Calculated properties

Task: estimate the r2SCAN result for a Ga atom (bonded to 4 O; 3.50 Å from the defect) at an O vacancy holding one H (charge +1; as H on metal; the missing O was bonded to 2 Ga and 1 Zn; nearest metals Ga at 1.5 Å, Ga at 2.1 Å, Zn at 2.3 Å, Ga at 3.3 Å and Ga at 3.4 Å) in amorphous Ga-Zn oxide (Ga:Zn = 1:1) (remark: not checked against measurements; a learned potential made the glass; without the cell's charged background, about 0.2 eV higher per unit of positive charge; with the core hole its sign may differ).
Answer: initial-state gallium 1s core-electron binding energy minus its mean value in the film without defects -0.07 eV and Ga 1s BE shift (initial state only, same atom, defective minus pristine) 0.15 eV

Q: What does HSE06 ΔSCF on r²SCAN+rVV10 geometries give for a surface Al atom (bonded to 3 N, and to N of the adsorbate; 0.1 Å above the adsorbate-free surface's top heavy atom; one of 2 alike) beside intact adsorbed Hf(NMe2)4 on clean (10-10)-oriented AlN surface (areal coverage of 0.59 per square nanometer) (remark: its lab check passed, but had no case like this; partly dissociated, with a bond stretched by over 18%)?
A: The aluminum 2p3/2 core-electron binding energy shift (ΔCEBE) from the same level in the substrate is -0.12 eV.

Q: What does HSE06 give for a Ca_Al-Zn_Al pair in alpha-aluminum(III) oxide (space group R-3c, #167) (charge -1, spin 1/2, about C1 symmetry, nucleus: Zn with 5 O at 1.90 to 2.25 Å, part of the defect, 2.33 Å from the atom with the most spin)?
A: The zinc-67 nuclear quadrupole coupling constant (NQCC) is 20.4 MHz, the electric field gradient asymmetry parameter is 0.29, the net unpaired spin inside the atomic Voronoi polyhedron is 0.008 electrons, the integrated s spin density inside the atomic PAW sphere is -0.005 electrons, the l = 1 component of the spin population in the atom's PAW sphere is -0.007 electrons and the integrated d spin density inside the atomic PAW sphere is 0.019 electrons.

Q: What does ωB97M-V/SMD//B3LYP-D4 with 12 explicit outer waters and a learned potential's vibrations give for the aqueous conversion of [Sb(C3H2O4)(OH)4]⁻ (octahedral, singlet, ligand bound by 2 carboxyl O) to [Sb(C3H3O4)(OH)5]⁻ (octahedral, singlet, ligand bound by 1 carboxyl O, protonated at carboxyl O) (balanced by liquid water; ligand, in any protonation state: malonate) (remark: not checked against measurements; unsure by about 10 kJ/mol)?
A: The standard-state Gibbs free energy change (25 °C) is 25.0 kJ mol⁻¹.

Task: estimate the r²SCAN-D4/SMD//B3LYP-D4 result for the aqueous cleavage of the Ge-H bond of GeH2(SiH3)-H (a cluster model of SiGe) by acid hydrolysis with H3O⁺ (3 further explicit waters, etchant at 1 mol/L, direct path with no adduct) (remark: this method missed its lab check).
Answer: free energy of the pre-reaction complex with respect to the isolated reactants at 25 °C 33.8 kJ mol⁻¹, activation free energy ΔG‡ for Ge–H scission with Ge–O bond formation and 2 H transfers at 25 °C (referenced to infinitely separated reactants) 135.5 kJ mol⁻¹ and ΔG of the product complex vs. separated reactants (25 °C) 28.1 kJ mol⁻¹

Task: estimate the harmonic transition-state theory on r²SCAN+rVV10//rev-vdW-DF2 result for the reaction Ni(CH2CHCH2)(Cp)* → Ni(CH2CHCH)(Cp)* + H* on Si-terminated NiSi2(111) precovered with 7.8 Cl per nm² (supercell area of 1.15 nm²) (remark: the same calculation in rev-vdW-DF2 missed its lab check on clean surfaces' barriers; the surface itself rearranges; the layer rearranges into a higher form than its reference, and a lower one may exist; may be too fast, as any rise to the separated fragments isn't counted).
Answer: log10(kf/s⁻¹) at 200 °C -10.4, log10(kf/s⁻¹) at 300 °C -6.5, log10(kf/s⁻¹) at 400 °C -3.7 and log10 of the reactive sticking coefficient at 300 °C, neglecting site blocking by the layer -17.5

Q: What does r2SCAN give for the 11 non-hydroxyl O atoms (those within 4 Å of the defect) at interstitial H (charge +1; as a hydroxyl; nearest metals Zn at 2.6 Å, In at 2.6 Å, In at 2.7 Å, Zn at 2.9 Å and Ga at 3.2 Å) in amorphous InGaZnO4 (cooled at 270 K/ps) (remark: not checked against measurements; a learned potential made the glass; includes a lasting rearrangement of the glass; without the cell's charged background, about 0.2 eV higher per unit of positive charge)?
A: The mean initial-state ΔEB(O 1s) relative to the same atoms with no defect is 0.08 eV.

Task: estimate the r²SCAN ΔSCF on r²SCAN+rVV10 geometries result for a C atom (in C12H14Y; bonded to H, 2 C and Y; one of 8 alike) of the adsorbed product of the step O-H* + Y(MeCp)3 → O-Y(MeCp)2* + MeCpH on α-cristobalite SiO2(101) with 4.9 single silanols per nm² (coverage 0.61 per nm²) (remark: not checked against measurements; the product may have lower forms).
Answer: core-level C 1s binding-energy shift (relative to C bonded to H, 2 C and Y in gaseous Y(MeCp)3, C-C 1.41 Å, C-Y 2.72 Å) -0.16 eV, initial-state part of the C 1s shift (relative to C bonded to H, 2 C and Y in gaseous Y(MeCp)3, C-C 1.41 Å, C-Y 2.72 Å) 0.27 eV and final-state (screening) part of the C 1s shift (relative to C bonded to H, 2 C and Y in gaseous Y(MeCp)3, C-C 1.41 Å, C-Y 2.72 Å) -0.43 eV

Q: What does binary-encounter-Bethe (BEB) theory on G0W0 levels//ωB97X-D3(BJ) give for gaseous GaCl (name: gallium monochloride) (remark: not checked against measurements)?
A: The electron energy at the peak of the ionisation cross section is 66 eV.

Q: What does r²SCAN on HSE06 geometries give for a S_C-S_C pair in cubic diamond (carbon) (charge +1, spin 1/2, about C2h symmetry, nucleus: C with 3 C at 1.47 to 1.55 Å and 1 S at 1.67 Å, 1.67 Å from the atom with the most spin, mean of 2 alike)?
A: The net unpaired spin inside the atomic Voronoi polyhedron is 0.004 electrons.

Q: What does r²SCAN+rVV10 give for the reaction Hf-O + H2S → Hf-SH + H-O of one molecule with one Hf-O bond in amorphous HfO2 network (final state of the reaction at one typical site: 2.01 Å bond, attacked Hf with 5 O neighbors, leaving O with 3 Hf neighbors, angles to the bond 104° and 137°) (remark: a learned potential made the glass; other bonds change too; the attacked bond doesn't fully break)?
A: The Bader charge on Hf at the site of attack is 2.52 e, the Bader charge of the leaving oxygen is -1.32 e, the net Bader charge on the reacting molecule's S is -0.54 e and the Bader charge on the transferred H atom is 0.63 e.

Task: estimate the result of a collision-limit estimate on ωB97M-V//PBE0-D3(BJ) for the gas-phase reaction TiBr(OMe)3 → TiBr(OMe)2 + OMe (remark: not checked against measurements; unsure, as CCSD(T) disagrees).
Answer: log10(k∞,max/s⁻¹) at 200 °C -21.3, log10(k∞,max/s⁻¹) at 300 °C -14.1 and log10(k∞,max/s⁻¹) at 400 °C -9.1